Computed values

Calculations on the bcc Mo(110) / 4 atomic planes of CsCl-type NiAl(110) / bcc Mo(110) junction (layers given from bottom to top, coincidence supercell of 6:4:6 surface cells, strain ≤ 3.1%, close-packed directions rotated by 16° then 16° from one crystal to the next) with r²SCAN (remark: an idealized interface) yield a Bader charge transfer per unit area, bottom Mo (positive when this Mo donates electrons) of -0.6 e/nm², an areal Bader charge density of the NiAl of 1.2 e/nm² and an areal Bader charge density of the top Mo of -0.6 e/nm².